DFT results

Within HSE06, a neutral interstitial boron atom in intermetallic Ag₂Zn₃Al₂ (space group C2/m) (periodic cell with 28 atoms) is found to have an electronic density of states near the Fermi level (within about 0.4 eV) of 0.266 states/eV per atom.
The (11-20) surface plane of CaBi₂O₆ (calcium bismuth oxide) (space group P-31m) (11.1 Å slab) was studied in SCAN+rVV10, where its ionisation energy equals 7.50 eV.
A 2D sheet of Pt₂SSe₃ was studied in r2SCAN+rVV10 (remark: doubtful), where its E_vac − E_CBM equals 4.64 eV.
Within vdW-DF3-opt2, YPdZn (space group P-62m) is found to have an electronic density of states near the Fermi level (within about 0.2 eV) of 0.716 states/eV per atom.
The (100) surface of MgCdZnS3 (space group Imm2) (7.9 Å film) was studied in r²SCAN, where its E_vac − E_CBM equals 3.62 eV.
BaO₃Sb (space group R-3) was studied in SevenNet-0 (machine-learned potential), where its volume equals 15.7 Å³ per atom.
Within GW (G₀W₀@PBEsol), Mo₂S₃Se (space group Pm) is found to have a calculated lowest direct band-gap energy E_dir of 1.846 eV.
Substitutional oxygen on the selenium site (site 6 of 6) in Hf₄SSe₆Te (space group P3m1) (1-in-24 replacement) was studied in r2SCAN+D3(BJ) (remark: doubtful), where its substitution energy E_sub equals -2.45 eV.
Within r²SCAN, substitutional bismuth on the lead site in La₃PbC (lanthanum lead carbide) (space group R-3m) (1-in-7 replacement) is found to have a substitution energy E_sub of -0.33 eV.
Within PBEsol+D3, AlGa₅N₅P (space group P1) (remark: doubtful: it includes the strain energy of another functional's geometry) is found to have a mixing energy relative to Al₆N₅P and Ga₆N₅P in the R3 structure of 3.771 meV/atom.
Within PBEsol, Ge substituting for Al in LaGa2Al2 (space group I4/mmm) (25% Ge) is found to have an electronic density of states near the Fermi level (within about 0.4 eV) of 0.448 states/eV per atom.
The (10-10) surface plane of Rb₂AuCl (rubidium gold chloride) (space group R-3m) (5.4 Å slab) was studied in optB88-vdW, where its calculated lowest direct band-gap energy E_dir equals 2.899 eV.
Substitutional silicon on the aluminum site (next to 3 Sb and 1 Se) in Al₅Sb₃Se₃ (space group Pmm2) (1-in-20 replacement) was studied in HSE06, where its calculated max. energy gap near EF equals 1.461 eV and its calculated E_gap (HOMO-LUMO) equals 0.000 eV.
the (010) HgSSe₃Zn₃ surface (space group Cm) (4.0 Å slab) was studied in EV93, where its E_vac − E_CBM equals 3.21 eV.
Within r2SCAN+D3(BJ), Hf₂ZrSn₂S₁₀ (hafnium zirconium tin sulfide) (space group Cm) is found to have an electron band mass of 0.55 m0.
Within MACE-MPA-0 (machine-learned potential), a neutral Ar interstitial in zinc-blende GaSb (space group F-43m) (32-atom cell, Sb-rich) is found to have a defect formation energy of 1.06 eV.
Within r2SCAN+SOC, Pb substituting for Pt (next to 3 Al and 5 Ru) in Ru3Pt4NiAl4 (space group Cm) (1 in 12) (remark: doubtful: it includes the strain energy of another functional's geometry) is found to have a substitution energy E_sub of 1.95 eV.
Within HISS, the (110) intermetallic Pd₅Zn₄Al surface (space group P4/mmm) (8.6 Å slab) (remark: doubtful) is found to have an electronic density of states near the Fermi level (within about 0.2 eV) of 0.238 states/eV per atom.
The (100) surface plane of CsGaBr₄ (cesium gallium bromide) (space group Pnma) (6.1 Å slab) was studied in HSE12, where its calculated bandgap equals 5.58 eV.
Within HSE12s, the (100) intermetallic IrRh₂Co₄ surface (space group C2/m) (8.5 Å slab) is found to have a net magnetization of 1.58 μB per atom.
Substitutional bismuth on the platinum site in PtS₃Se₅Sn₃ (space group P3m1) (1-in-4 replacement) was studied in HSE06 (remark: doubtful), where its calculated max. energy gap near EF equals 0.361 eV, its total magnetic moment per cell equals 0.500 μ_B and its largest on-site spin moment equals 0.061 μ_B.
Within r2SCAN+rVV10, the (100) intermetallic CaLa₂Ni₂ surface (space group Cmmm) (6.2 Å slab) is found to have an electronic density of states near the Fermi level (within about 0.2 eV) of 0.978 states/eV per atom.
Within PBEsol, substitutional hafnium on the tantalum site in TaMn₂Ge (tantalum manganese germanide) (space group P4/mmm) (1-in-8 replacement) is found to have an electronic density of states near the Fermi level (within about 0.4 eV) of 0.814 states/eV per atom, a total magnetic moment per cell of 8.579 μ_B and a largest on-site spin moment of 0.649 μ_B.
Hf substituting for Zr in ZrTiAu6 (space group C2/m) (1 in 4) was studied in MGGAC, where its electronic density of states near the Fermi level (within about 0.4 eV) equals 0.606 states/eV per atom.